Simulation summary

compound & symmetry & case & theory & remark & result & experimental value \\
\hline
NaSbTe2 & R-3m & +3.6% uniaxial strain along [0001] & PBEsol & - & mean transverse normal strain -0.847 % & - \\
Ga4AlN5 & I-4m2 & - & HSE06 & - & computed band gap Eg 3.2 eV & Al0.2Ga0.8N (alloy, P63mc): optical gap = 3.88 eV (film, 298 K, n-type, on sapphire, transmission cut-off near 320 nm, optical transmission) \\
Cd₂ZnO₃ & Imm2 & - & r2SCAN & - & ρ 6.404 g/cm3; average distance from each atom to its closest neighbor 2.045 Å; a-axis length 3.421 Å; lattice constant b 10.41 Å; lattice parameter c 4.923 Å; avg. NN distance at the O site (4 neighbors) 2.123 Å & - \\
Pd₂Ga & P6̄2m & at the lattice parameters of Ag₂Ga & WC & - & N(E) within ~0.2 eV of EF 0.466 states/eV per atom & - \\
Ge₅Si₉ & R3m & -1.5% uniaxial deformation along [0001] & Tersoff (force field) & - & total energy per atom referenced to zero strain 2.430 meV/atom; σ (uniaxial, tension positive) -2.484 GPa & - \\
WO₂ & - & freestanding sheet & PBE+U & - & E_vac − E_CBM 5.0 eV & - \\
Sn3Si4C5Ge2 & Cm & at 1.5 GPa & r2SCAN & - & longest Si bond length in the first coordination shell 1.991 Å; relative volume variation -1.352 % & - \\
lime (CaO) & - & - & HSE06@PBE & - & computed direct band gap 6.042 eV & smallest direct gap = 6.88 eV (NaCl type, single crystal, 2 K, direct gap at X point) \\
WMoO6 & Pmm2 & - & PBE & doubtful: it includes the strain energy of another functional's geometry & enthalpy of formation -2.0 eV atom⁻¹ & - \\
TlGeI3 & R3m & - & PET-OMat-S (machine-learned potential) & - & mean atomic volume 46 Å^3/atom & - \\
TaNb2N3 & Amm2 & +0.75% uniaxial strain along [100] & PBEsol & - & mean atomic volume 11 Å^3/atom & - \\
6H-SiC & - & relaxed from P63mc polymorph 2 & GFN1-xTB (tight binding) & - & energy relative to the R3m phase -4.70 meV/atom & - \\
Ba2LaNbO6 & C2/m & -2% biaxial strain in the (100) plane & r²SCAN+rVV10 & - & computed direct band gap 3.708 eV & - \\
InGa₅N₆ & Cm & +3% uniaxial deformation along [001] & LDA & - & hole effective mass mh* harmonically averaged over directions 0.417 m_0; total energy per atom referenced to zero strain 10.46 meV/atom; σ (uniaxial, tension positive) 9.510 GPa & - \\
TiTaNbN₃ & C2/m & - & PBEsol & - & N(E) within ~0.4 eV of EF 0.436 states/eV per atom & - \\
ordered SbTe₀.₅Se₀.₅ & P3m1 & +1% (0001) biaxial strain & HSEsol & doubtful: the step to a band edge, which was taken from another method's bands, may not hold here & computed band gap Eg 0.2 eV & - \\
AlB5N6 & R32 & +2% biaxial strain in the (0001) plane & LDA & - & CBM effective mass 0.99 m_0 & - \\
MgO & Fm-3m & - & LDA & doubtful: it includes the strain energy of another functional's geometry & enthalpy of formation -3.1 eV atom⁻¹ & formation enthalpy = -143.84 kcal/mol (fcc, 298 K) \\
Mg₃S₂Se & P3̄m1 & +2% (112̄0) biaxial strain & PET-MAD-S 1.6 (machine-learned potential) & - & total energy per atom referenced to zero strain 7.242 meV/atom; mean in-plane stress σ∥ (positive = tensile) 3.040 GPa & - \\
GaAlNP & Cm & -2% (010) biaxial strain & HSE06@PBE & - & computed band gap Eg 1.1 eV & - \\
CdHgSSe & P3m1 & -0.75% uniaxial deformation along [112̄0] & LDA & - & mean atomic volume 26 Å^3/atom & - \\
ScTaO₄ & Cmc2₁ & +1.2% uniaxial deformation along [100] & MACE-MPA-0+D3(BJ) (machine-learned potential) & - & total energy per atom referenced to zero strain 0.953 meV/atom; σ (uniaxial, tension positive) 2.018 GPa & - \\
K3Cl2Br & P-3m1 & +1% biaxial strain in the (0001) plane & SCAN & - & hole effective mass mh* harmonically averaged over directions 1.429 m_0 & - \\
EuPrCuS₃ & Pnma & - & PBE+U & - & mean atomic volume 22 Å^3/atom & - \\